Simulation summary

Task: estimate the r²SCAN result for Ho2CoC (space group Immm) (remark: 4f moments left out).
Answer: largest atomic moment 1.15 μB, magnetisation 0.00 T, size of the spin polarisation at Fermi level 0.00 % and lead of parallel spins over the best other order -32 meV per magnetic atom

Q: What does r²SCAN give for the (31$\bar{2}$) surface plane of ordered Ba$_{0.2}$Sr$_{0.8}$O (space group #12)?
A: The ionization potential is 3.59 eV.

Task: estimate the r²SCAN result for ErTa$_3$C$_4$ (space group #65).
Answer: density 13.25 g/cm³, energy above competing phases 3 meV/atom and states at Fermi level 0.27 per eV per atom

Q: What does RPBE give for the (001) surface plane of La$_4$RhAu$_3$ (space group #25)?
A: The adsorption energy of whole N2 in RPBE is -0.34 eV.